Within r²SCAN with HSE06 band edges, an interstitial Ni atom (Ni_{i}) in tetragonal HfO2 (P42/nmc) (using elemental reference phases for the atomic chemical potentials) (remark: a lower state may be missing; not checked against measurements) is found to have a defect formation energy at mid-gap of 2.71 eV and a ground-state defect charge for EF − EV = Eg/2 of 2 e.